When ErBiGeO5 (Pbca) is calculated with HSE (remark: 4f levels left out), the calculated band gap is 4.81 eV.
We ran HSE on YRhF₆ (R3̄) and found that its calculated band gap is 4.49 eV.
When K₂AgNiCl₆ (I4/m) is calculated with HSE, the calculated band gap is 0.72 eV.
When PdCrO₄ (Cmcm) is calculated with HSE, the calculated band gap is 1.87 eV.
We ran HSE on Na₃Bi₂PuTe₆ (C2/m) and found that its calculated band gap is 2.07 eV.
We ran HSE on BaPr₂NiO₅ (Immm) (remark: 4f levels left out) and found that its calculated band gap is 3.49 eV.
We ran HSE on C6H16I2N2Pt (C2/c) and found that its calculated band gap is 3.51 eV.
When NaMg(SO4)2 (P-3m1) is calculated with r²SCAN, the calculated band gap is 0.00 eV.
We ran HSE on La₂SnSi₂ (Cmmm) and found that its calculated band gap is 0.00 eV.
When MgRuSb (Pnma) is calculated with r²SCAN, the calculated band gap is 0.00 eV.
We ran HSE on C₆H₂₀CuNiO₁₆ (P1̄) and found that its calculated band gap is 4.56 eV.
We ran r2SCAN+rVV10 on RaPbBr4 (P4/mmm) and found that its calculated band gap is 2.94 eV.